At the DFT-PBEsol level, B2NP (space group I-42d) (+0.5% biaxial strain in the (110) plane) shows an a-axis lattice constant of 4.112 Å, a c lattice constant of 8.111 Å, a calculated density of 3.225 g/cm3, an avg. NN distance r_NN of 1.708 Å, a minimum first-shell distance around N of 1.633 Å and a maximum distance from N to its first-shell neighbors of 1.638 Å.
According to DFT (LDA), ScAlN2 (space group R-3m) has a cell volume per atom of 9.5 A^3/atom.
At the DFT-r2SCAN level, tetragonal SrC2 (space group I4/mmm) (-1% uniaxial strain along [110]) shows an a-axis lattice constant of 4.088 Å, a c lattice constant of 6.817 Å, a calculated density of 3.255 g/cm3, an avg. NN distance r_NN of 1.764 Å, a minimum first-shell distance around Sr of 2.781 Å and a maximum distance from Sr to its first-shell neighbors of 2.975 Å. In the lab, unstrained SrC2 (C11, I4/mmm) shows a = 4.12, c = 6.69 Å. In the lab, unstrained SrC2 (I4/mmm) shows a density of 3.26 g/cm³ (X-ray density).
At the PET-OMAD-S (machine-learned potential) level, ordered Cd0.5Zn0.5S (space group P3m1) shows a c44 of 20.09 GPa, a polycrystalline Poisson's ratio ν (Hill average) of 0.342, an isotropic aggregate V_P of 4.598 km s⁻¹, a v_t (polycrystal) of 2.253 km s⁻¹ and an elastic Debye temperature θ_D of 269.3 K.